Crystal, System, Method, Remark, Number of contacts per unit area between film Hf and electrode Ir atoms [per nm²], d_min(Hf_film–Ir_electrode) [angstrom], Mean interfacial bond length between film Hf and electrode Ir [angstrom]
(001)-oriented polar orthorhombic HfO₂ (space group Pca2_1) between short-circuited oxygen-terminated IrO₂(100) electrodes, "8 cation planes thick, rutile IrO2 strained to fit the film, abrupt single-domain model, polarization counted from cubic fluorite, at the interface that the polarization points toward", r2SCAN+rVV10, not checked against measurements; the electrode is strained by up to 5.1%; the film became distorted at an interface; the film reconstructed here, 14.0, 2.68, 3.24